{"compound": "AlAs4In5Sb2", "space_group": "Pmm2", "method": "r²SCAN", "largest Al–ligand distance in the first coordination shell [angstrom]": 2.651}
{"compound": "AlC2Hf7N2", "space_group": "Pmm2", "method": "r²SCAN", "largest Al–ligand distance in the first coordination shell [angstrom]": 2.073}
{"compound": "AlIn4P4Sb", "space_group": "Imm2", "method": "r²SCAN", "largest Al–ligand distance in the first coordination shell [angstrom]": 2.428}
{"compound": "Al5As5InSb", "space_group": "Cm", "system": "[010] axis strained uniaxially by +0.8%", "method": "HSE", "largest Al–ligand distance in the first coordination shell [angstrom]": 2.649, "average lateral strain [%]": -0.197}
{"compound": "AlBiS", "space_group": "Cmc21", "system": "-1% biaxial strain in the (001) plane", "method": "r²SCAN", "largest Al–ligand distance in the first coordination shell [angstrom]": 2.358, "out-of-plane strain ε⊥ for the (001) orientation [%]": 0.433}
{"compound": "Al2SSe2", "space_group": "Cc", "system": "-1% uniaxial strain along [001]", "method": "HSE", "largest Al–ligand distance in the first coordination shell [angstrom]": 2.435, "average lateral strain [%]": 0.236}
{"compound": "Al11Cr4", "space_group": "P-1", "system": "[100] axis strained uniaxially by +2.4%", "method": "GGA-PBEsol", "largest Al–ligand distance in the first coordination shell [angstrom]": 3.283, "average lateral strain [%]": -0.407}
{"compound": "AlInPSb", "space_group": "P2_1/m", "system": "-1% (001) biaxial strain", "method": "r²SCAN", "largest Al–ligand distance in the first coordination shell [angstrom]": 2.517, "out-of-plane strain ε⊥ for the (001) orientation [%]": 0.645}